Calculated properties

We ran r2SCAN meta-GGA on SiGe:In (F-43m, [In] = 1.5×10²¹ cm⁻³, 6.25% of the Si sublattice) (long-range-ordered alloy, regularly spaced neutral dopants, constrained to the pristine r2SCAN cell) (remark: not checked against measurements) and found that its change from spin-orbit coupling in the Fermi level's depth in the band (undoped host with as many holes in rigid bands) is 0.056 eV. When Sb-doped Si3Ge (P-4m2, 3.12% of Ge sites substituted, 3.8×10²⁰ cm⁻³) (long-range-ordered alloy, regularly spaced neutral dopants, constrained to the pristine r2SCAN cell) is calculated with r2SCAN meta-GGA (remark: not checked against measurements), the change from spin-orbit coupling in the Fermi level's depth in the band (undoped host with as many electrons in rigid bands) is -0.001 eV. When substitutional Si_(1−x)As_x (Fd-3m, x = 3.12%, [As] = 1.5×10²¹ cm⁻³) (periodic dopants in the neutral charge state, lattice vectors of the r2SCAN-relaxed undoped host) is calculated with r2SCAN meta-GGA (remark: not checked against measurements), the change from spin-orbit coupling in the Fermi level's depth in the band (undoped host with as many electrons in rigid bands) is 0.000 eV. When phosphorus-doped 4H-SiC (P6_3mc) containing 1.0×10²¹ cm⁻³ of substitutional P_Si (2.08% of that sublattice) (periodic array of neutral dopants, site beside 4 C (quasi-cubic), at the undoped r2SCAN lattice, site symmetry 3m) is calculated with r2SCAN meta-GGA (remark: not checked against measurements; another form is close in energy, and other methods may prefer it), the change from spin-orbit coupling in the Fermi level's depth in the band (undoped host with as many electrons in rigid bands) is 0.000 eV. We ran r2SCAN meta-GGA on c-Ge (Fd-3m) at a substitutional As doping level of 6.8×10²⁰ cm⁻³ (atomic fraction 1.56%) (periodic array of neutral dopants, at the undoped r2SCAN lattice, conduction band edge taken at L) (remark: not checked against measurements) and found that its change from spin-orbit coupling in the Fermi level's depth in the band (undoped host with as many electrons in rigid bands) is 0.000 eV. When Ga-doped SiGe (F-43m, 3.7×10²⁰ cm⁻³, 1.56% of Si sites substituted) (long-range-ordered alloy, regularly spaced neutral dopants, constrained to the pristine r2SCAN cell) is calculated with r2SCAN meta-GGA (remark: not checked against measurements), the change from spin-orbit coupling in the Fermi level's depth in the band (undoped host with as many holes in rigid bands) is 0.053 eV. We ran r²SCAN on r²SCAN+rVV10 geometries on Br-doped 2H-MoSe2 (P63/mmc) with 1.56% of Se sites substituted (5.0×10²⁰ cm⁻³) (regular array of neutral impurities in a bulk layered crystal clamped at its undoped r2SCAN+rVV10 lattice) (remark: not checked against measurements) and found that its change from spin-orbit coupling in the Fermi level's depth in the band (undoped host with as many electrons in rigid bands) is 0.000 eV. We ran r²SCAN on r²SCAN+rVV10 geometries on 2H-MoS2 (P63/mmc) with 6.25% of the S atoms replaced by As (2.3×10²¹ cm⁻³) (regular array of neutral impurities in a bulk layered crystal clamped at its undoped r2SCAN+rVV10 lattice) (remark: not checked against measurements) and found that its change from spin-orbit coupling in the Fermi level's depth in the band (undoped host with as many holes in rigid bands) is -0.013 eV. We ran r2SCAN meta-GGA on Sn-doped InAs (F-43m, 2.8×10²⁰ cm⁻³, 1.56% of In sites substituted) (periodic neutral dopants, pristine r2SCAN+rVV10 cell) (remark: not checked against measurements) and found that its change from spin-orbit coupling in the Fermi level's depth in the band (undoped host with as many electrons in rigid bands) is -0.001 eV. We ran r²SCAN on r²SCAN+rVV10 geometries on As-doped 2H-MoSe2 (P63/mmc) with 2.08% of Se sites substituted (6.7×10²⁰ cm⁻³) (regular array of neutral impurities in a bulk layered crystal clamped at its undoped r2SCAN+rVV10 lattice) (remark: not checked against measurements) and found that its change from spin-orbit coupling in the Fermi level's depth in the band (undoped host with as many holes in rigid bands) is 0.000 eV. When Te-doped InP (F-43m, 6.1×10²⁰ cm⁻³, 3.12% of P sites substituted) (periodic neutral dopants, pristine r2SCAN+rVV10 cell) is calculated with r2SCAN meta-GGA (remark: not checked against measurements), the change from spin-orbit coupling in the Fermi level's depth in the band (undoped host with as many electrons in rigid bands) is -0.003 eV. We ran r2SCAN meta-GGA on Al-doped SiGe (F-43m, 7.3×10²⁰ cm⁻³, 3.12% of Ge sites substituted) (long-range-ordered alloy, regularly spaced neutral dopants, constrained to the pristine r2SCAN cell) (remark: not checked against measurements) and found that its change from spin-orbit coupling in the Fermi level's depth in the band (undoped host with as many holes in rigid bands) is 0.055 eV. When Si3Ge (P-4m2) with P on 1.56% of the Ge sites (1.9×10²⁰ cm⁻³) (ordered alloy, periodic array of neutral dopants, at the undoped r2SCAN lattice) is calculated with r2SCAN meta-GGA (remark: not checked against measurements), the change from spin-orbit coupling in the Fermi level's depth in the band (undoped host with as many electrons in rigid bands) is 0.000 eV. When S-doped InAs (F-43m, 2.8×10²⁰ cm⁻³, 1.56% of As sites substituted) (periodic neutral dopants, pristine r2SCAN+rVV10 cell) is calculated with r2SCAN meta-GGA (remark: not checked against measurements), the change from spin-orbit coupling in the Fermi level's depth in the band (undoped host with as many electrons in rigid bands) is -0.001 eV. When 4H-SiC (space group P6₃mc) with 0.781% of the Si atoms replaced by Al (3.8×10²⁰ cm⁻³) (periodic array of neutral dopants, site beside 4 C (hexagonal), at the undoped r2SCAN lattice, site symmetry 3m) is calculated with r2SCAN meta-GGA (remark: not checked against measurements; another form is close in energy, and other methods may prefer it), the change from spin-orbit coupling in the Fermi level's depth in the band (undoped host with as many holes in rigid bands) is 0.004 eV. When c-Si (Fd-3m) at a substitutional Ga doping level of 3.9×10²⁰ cm⁻³ (atomic fraction 0.781%) (periodic dopants in the neutral charge state, lattice vectors of the r2SCAN-relaxed undoped host) is calculated with r2SCAN meta-GGA (remark: not checked against measurements), the change from spin-orbit coupling in the Fermi level's depth in the band (undoped host with as many holes in rigid bands) is 0.015 eV.